Computed values

At the r2SCAN+rVV10 level, polar orthorhombic (Pca21) HfO2 with Al on 6.25% of the cation sites and compensating vacancies on 1.56% of the O sites ((111) film at -2% biaxial strain, one quasi-random Hf30Al2O63 cell) (remark: the polar phase is strongly distorted) shows a volume per cation site of 32.57 Å3, a mean polar shift of the anions from ideal fluorite positions of 0.183 Å and an average biaxial film stress σ$_f$ (compressive negative) of -4.7 GPa.
At the HSE06 on r2SCAN+rVV10 geometries level, orthorhombic antipolar ZrO$_2$ (space group No. 61, Pbca) containing cerium on 6.25% of its cation sites (clamped to the polar phase's (111) plane at +3% biaxial strain, in its own lowest orientation, one quasi-random Zr30Ce2O64 cell) (remark: not checked against measurements) shows a computed energy gap (counting any defect levels) of 3.79 eV.